r²SCAN run on Mn₄AlSnGe in P6/mmm finished: E_f = 0.03 eV atom⁻¹